DFT results

Y-Cu-In compound Y6Cu2In (space group Immm, no. 71) | r²SCAN | magnetic moment: 0.1 μB per atom
C40 tantalum disilicide (space group P6422, no. 181) | r²SCAN | magnetic moment: 0.0 μB per atom
manganese nitride Mn3N (space group P6322, no. 182) | r²SCAN | magnetic moment: 0.0 μB per atom
scandium nickel germanide Sc6Ni16Ge7 (space group Fm-3m, no. 225) | r²SCAN (remark: the magnetic order is undecided) | magnetic moment: 0.0 μB per atom
ThBC (space group P4122, no. 91) | r2SCAN+rVV10 | magnetic moment: 0.0 μB per atom
Co3InSn2 (space group P-6m2) | r²SCAN | magnetic moment: 0.0 μB per atom
Cd4TeS3 (space group R3m) | r²SCAN | magnetic moment: 0.0 μB per atom
magnesium metaborate (space group Pbcn, no. 60) | r²SCAN | magnetic moment: 0.0 μB per atom
MAX-phase AlTi2N | r²SCAN | magnetic moment: 0.0 μB per atom
Sr2MgNi16 (space group R3m) | r²SCAN | magnetic moment: 0.5 μB per atom
KY(CO3)2 (space group C2/c) | r²SCAN | magnetic moment: 0.0 μB per atom
NiAs-type IrSb | optB86b-vdW | magnetic moment: 0.0 μB per atom